First-principles data

Within r2SCAN meta-GGA, Zn2AlSbN4 in Pmn21, #31 is found to have an atomic volume of 12.2 Å^3/atom. PdPS in P2/c was studied in r²SCAN+rVV10, where its atomic volume equals 18.7 Å^3/atom. Within r²SCAN+rVV10, NaAl(CN2)2 in C2/m, #12 is found to have an atomic volume of 11.0 Å^3/atom. RbInSi2S6 in P32, #145 was studied in r²SCAN+rVV10, where its atomic volume equals 24.6 Å^3/atom. Within GGA-PBE, LaMgRhIn4 in P4/mmm, #123 is found to have an atomic volume of 24.5 Å^3/atom. IBr5Cl4 in I4, #79 was studied in rev-vdW-DF2, where its atomic volume equals 34.9 Å^3/atom. Ca2MgPt2 in Immm, #71 was studied in r2SCAN meta-GGA, where its atomic volume equals 22.0 Å^3/atom. Within r²SCAN+rVV10, IrGeP in Pmn21, #31 is found to have an atomic volume of 15.8 Å^3/atom.